Simulation summary

Formula  Space group  System  Functional  Remark  Result
freestanding (001)-oriented Hf$_{0.5}$Zr$_{0.5}$O$_2$ thin film 6 cation layers thick, cut from the ferroelectric orthorhombic Pca2_1 phase  -  c is the polar axis, cation planes alternate between Hf and Zr, top and bottom surfaces each gain 1 H$_2$O per cell (26 Å²), face names follow the as-cut polarization  r²SCAN+rVV10  not checked against measurements; the film left that phase as it relaxed, and what it became depends on the search  Δd_1,2/d$_{bulk}$ (cation layers counted from the positive-polarization face) 4.1 %; Δd_2,3/d$_{bulk}$ (cation layers counted from the positive-polarization face) 4.7 %; Δd_3,4/d$_{bulk}$ (cation layers counted from the positive-polarization face) 3.9 %; Δd_4,5/d$_{bulk}$ (cation layers counted from the positive-polarization face) 4.7 %; Δd_5,6/d$_{bulk}$ (cation layers counted from the positive-polarization face) 4.6 %
F_i in amorphous InGaZnO$_4$ generated with a cooling rate of 3 K/ps  -  site where it relaxes to a fluoride ion in the -1 charge state, F coordinated to two Zn (1.96, 2.02 Å) and one Ga (2.28 Å), Fermi level at the CBM, referenced to ½F$_2$  DFT-HSE06  a learned potential made the glass; not checked against measurements; one site in one model; includes a lasting rearrangement of the glass  E$_f$ (q = -1) -2.62 eV
PtSi  Pnma, No. 62  free-standing (100) slab, 1.12 nm thick,, slab of 16 atomic planes cleaved to leave Si 0.96 Å above the underlying Pt plane on each face, conduction along [001] at 300 K  PBEsol on rescaled r²SCAN geometries  not checked against measurements  ballistic conductance per unit width for a Fermi level shift of -0.2 eV 4.05 G₀/nm; ballistic conductance per unit width for a Fermi level shift of -0.1 eV 3.53 G₀/nm; ballistic conductance per unit width for a Fermi level shift of +0.1 eV 4.53 G₀/nm; ballistic conductance per unit width for a Fermi level shift of +0.2 eV 6.44 G₀/nm
a-In–Ga–Zn–O with cation ratio In:Ga:Zn = 1:3:2  -  In atom (bonded to 6 O at 2.09 to 2.32 Å), defect-free, melt-quenched sample 3  r²SCAN with semicore states  such values missed their lab check, which had only other elements; a learned potential made the glass  indium-115 quadrupolar coupling C_Q -153 MHz
MoF6 adsorbed on bare monoclinic HfO2(-111)  -  coverage 0.76 per nm², intact  HSE06-D3//r²SCAN+rVV10  not checked against measurements; at best metastable, as a reacted form is lower in r2SCAN+rVV10  binding energy to the surface (negative if bound) -2.67 eV
gas-phase dissociative ionization e⁻ + AlH(iBu) → AlH⁺ + iBu + 2 e⁻  -  -  ωB97M-V//ωB97X-D3(BJ)  not checked against measurements  0 K thermochemical limit for the reaction 9.86 eV
CO adsorbed on Mo(110) precovered with 10.7 O per nm²  -  1.12 nm² cell  optB88-vdW//rev-vdW-DF2  the same calculation in rev-vdW-DF2 missed its lab check on clean surfaces; the layer has a lower arrangement that the search missed  ΔE$_{ads}$ (negative for stable adsorption) -1.60 eV; coverage-induced change in adsorption energy from the clean surface (positive if weaker) 0.31 eV
adsorbate-free anatase TiO$_2$(101)  -  ordered monolayer of the phosphonic acid C4H11O3P (R-PO(OH)2 → RPO3H* + H*, R = butyl, H* on a surface anion)  optB88-vdW on rev-vdW-DF2 geometries  not checked against measurements; a small difference, which magnifies errors  differential reaction energy per molecule from 2.58 to 3.45 molecules/nm² (negative = favorable) -2.4 eV